First-principles data

r2SCAN+rVV10 run on P4/nmm SnO(001) on Fm-3m GeTe(100) finished: work per unit area to separate the interface into two free surfaces = 0.30 J m-2, minimum interfacial distance = 3.66 Å, dipole-induced potential shift at the interface = -0.12 eV
r2SCAN+rVV10 run on CaSb2O6 (11-20) [P-31m]/Ca2Sn (100) [Pnma] junction finished: work per unit area to separate the interface into two free surfaces = 3.18 J m-2, minimum interfacial distance = 2.11 Å, dipole-induced potential shift at the interface = 2.84 eV
r2SCAN+rVV10 run on InSb (100) [F-43m]/SrHCl (001) [P4/nmm] junction finished: work per unit area to separate the interface into two free surfaces = 0.20 J m-2, minimum interfacial distance = 3.13 Å, dipole-induced potential shift at the interface = 0.17 eV
r2SCAN+rVV10 run on PrAlO3 (10-14) [R-3c]/GaN (110) [F-43m] junction finished: work per unit area to separate the interface into two free surfaces = 2.38 J m-2, minimum interfacial distance = 1.86 Å, dipole-induced potential shift at the interface = -0.84 eV